DFT results

Calculations on antimony at the lead position (site 1 of 4) in Pb7Se2Te5 in P-1 (1 in 14) with DFT-r2SCAN (remark: doubtful: the cells may differ in a second way, such as a distortion that only some of them made, so their differences needn't come from the stated change) yield a calculated widest gap near the Fermi level of 0.891 eV.